DFT results

Task: estimate the SevenNet-l3i5 (machine-learned potential) result for Np₂SO in P4/mmm.
Answer: elastic Debye temperature θD 230.7 K